Calculations on RbMgInBr6 (P312) with DFT (PBEsol) yield a bulk modulus B of 14 GPa.
Calculations on SnCu2BeTe4 (No. 82) with PET-OMat-S (machine-learned potential) yield a bulk modulus B of 49 GPa.
Calculations on MgHg3S4 (P-43m) with DFT (LDA) yield a bulk modulus B of 65 GPa.
With PET-OMat-S (machine-learned potential), we obtain for ordered ZnSe0.2Te0.8 (No. 160) a bulk modulus B of 45 GPa.
Calculations on TiTaGe2Si2 (No. 5) with DFT (PBEsol) yield a bulk modulus B of 159 GPa.
With PET-OMat-S (machine-learned potential), we obtain for Cu2PdCa (No. 160) a bulk modulus B of 52 GPa.
Calculations on Ga2Au2La (No. 139) with DFT (PBEsol) yield a bulk modulus B of 101 GPa.
With PET-OMat-S (machine-learned potential), we obtain for ordered KNaS0.5Te0.5 (No. 99) a bulk modulus B of 19 GPa.
With PET-OMat-S (machine-learned potential), we obtain for HgAg2SiS2Se2 (No. 42) a bulk modulus B of 47 GPa.
Calculations on AlCuNiNb (No. 216) with PET-OMAD-S (machine-learned potential) yield a bulk modulus B of 161 GPa.
With DFT (PBEsol), we obtain for Pt2NiNb (No. 59) a bulk modulus B of 267 GPa.
With PET-OMAD-S (machine-learned potential), we obtain for InScMgS4 (No. 74) a bulk modulus B of 72 GPa.